Simulation summary

Formula & Space group & System & Method & Average DOS within approximately ±0.2 eV of the Fermi level [states/eV per atom] & ΔE vs. the undeformed cell [meV/atom] & Axial stress under uniaxial loading (tensile positive) [GPa] \\
\hline
RhIn2 & Cmc21 & -1.5% uniaxial strain along [001] & PBEsol & 0.438 & 0.801 & -0.820 \\